First-principles data

Formula	Symmetry	System	Theory	Remark	Result
otherwise H-covered diamond(001)-2×1	-	reaction C2H4(g) → C2H4* (addition to dangling bonds; one C atom bonds to the bare site) at a bare C atom, H* on an C next to the site, 1.01 nm² cell	transition-state theory on RPBE//r2SCAN+rVV10	r2SCAN+rVV10 missed its lab check on barriers	log10(rate/s⁻¹) per free site from the gas at 1 Torr, 700 °C -0.5; log10(rate/s⁻¹) per free site from the gas at 1 Torr, 900 °C 0.1; log10(rate/s⁻¹) per free site from the gas at 1 Torr, 1100 °C 0.5
ZnEt2 adsorbed on hydroxylated monoclinic HfO2(001), with 7.6 bridging OH per nm²	-	coverage 0.95 per nm², intact	RPBE-D3//r2SCAN+rVV10	not checked against measurements	E_ad (negative values indicate attraction to the surface) -0.91 eV
F on S's site in free-standing monolayer 1T-SnS2	-	-	r2SCAN+rVV10	-	stable charge state at midgap Fermi level 1 e
Pd2Si	#189	substitutional Pd on the Si sublattice paired with a single Si vacancy	r2SCAN + transition-state theory with r2SCAN vibrations	this method missed its lab check on diffusion in compounds; the vibrations may not be converged with the k-points; may not be converged with the cell's size; the crystal distorts easily, so it may depend on the cell; may be far off, as the crystal is nearly unstable	log10(D_defect,c / cm² s⁻¹) at 300 °C -5.9
LaPd	#63	-	LAK	not checked against measurements	ballistic conductance per unit area across the (001) plane 0.713 ×10¹⁵ S/m²; ballistic conductance per unit area across the (100) plane 0.543 ×10¹⁵ S/m²; ballistic conductance per unit area across the (010) plane 0.488 ×10¹⁵ S/m²; ballistic conductance per unit area across the (110) plane 0.556 ×10¹⁵ S/m²; ballistic conductance per unit area across the (101) plane 0.669 ×10¹⁵ S/m²; ballistic conductance per unit area across the (011) plane 0.678 ×10¹⁵ S/m²
gaseous MnI3⁺	-	rearranged, cation of: manganese triiodide	ωB97M-V//ωB97X-D3(BJ)	-	GS spin multiplicity 6
gaseous AlCl3(C2H4)	-	-	PBE0-D3(BJ)	-	permanent electric dipole moment 4.22 D; energy of the highest occupied molecular orbital -8.82 eV; computed HOMO-LUMO separation 6.78 eV; ZPE 153.5 kJ mol⁻¹; S°(298 K) 400 J/(mol K); harmonic frequency of the strongest IR band 578 cm-1
zinc-blende Si0.5Ge0.5	#216	Va_{Si} defect, an ordered alloy, charge -2, spin 1, about C3v symmetry, nucleus: Si with 4 Ge at 2.40 to 2.44 Å, 2.44 Å from the atom with the most spin, mean of 6 alike	HSE06	the ground state is unsure; the isotropic part lacks core polarization	smallest-magnitude principal value of the ²⁹Si hyperfine tensor -11.9 MHz; median-magnitude eigenvalue of A(²⁹Si) -12.8 MHz; ²⁹Si HF tensor principal value A_ii (largest in magnitude) -21.6 MHz
elementary reaction Ru(acac)3(ads) → Ru(CH3C(O)CHC(CH2)O)(acac)2(ads) + H(ads) on the Ru(10-11) surface	-	acac: acetylacetonate	optB88-vdW//rev-vdW-DF2	the same calculation in rev-vdW-DF2 missed its lab check; close to its periodic image, so may depend on the cell's size; the barrier may be far too high, as the path may not begin at the reactant's lowest pose	activation energy from the adsorbed reactant 0.45 eV
monoclinic ZrO2	P21/c	Sb on Zr's site, charge +1, no free-carrier scattering, 1e20 defects/cm³, axes a < b < c	r2SCAN + T-matrix and Boltzmann transport	this method missed its lab check on dopants that give free carriers; the defect's scattering is probably a little low; the host's anharmonic force constants fit less well than usual	κ_ph (∥ a, 300 K) 8.65 W/mK; b-axis lattice thermal conductivity κ_lat at 300 K 10.1 W/mK; lattice thermal conductivity perpendicular to the ab plane at 300 K 7.84 W/mK
InGaZnO4	#10	W_{In}-Va_{In} pair, Ga and Zn ordered in rows, charge +2, spin 1, on the In site with 6 O at a mean 2.19 Å and the In site with 6 O at a mean 2.19 Å, about C2 symmetry, nucleus: Zn with 5 O at 1.95 to 2.18 Å, 2.04 Å from the atom with the most spin, mean of 2 alike	r2SCAN on HSE06 geometries	the isotropic part lacks core polarization	a_iso(⁶⁷Zn) -17.2 MHz; ⁶⁷Zn anisotropic hyperfine constant b (A∥ = a + 2b) 2.85 MHz
C-type Y2O3	-	Li_{i} defect, in the most stable geometry along its diffusion pathway	PBEsol	not checked against measurements	minimum eigenvalue of the elastic dipole tensor P(q = +1), electron chemical potential at the VBM (positive for a defect that expands the host) 2.2 eV; intermediate principal double-force moment of the defect (elastic dipole, positive = expansive), charge +1, Fermi level at the top of the valence band 3.2 eV; maximum eigenvalue of the elastic dipole tensor P_ij for q = +1 and E_F = E_VBM (positive = expansive) 5.1 eV